Task: estimate the ωB97X-D3(BJ) result for the oxidative addition reaction PtCl₂(CO) + Cl₂ → PtCl₄(CO) in the gas phase.
Answer: q(Pt) (Hirshfeld, reactant 1) 0.41 e, Cl-Cl bond length (reacting bond, second reactant) 1.98 Å, bond order (Mayer) of the second reactant's Cl-Cl bond involved in the reaction 1.10 and Cl Hirshfeld charge (reaction site, second reactant) 0 e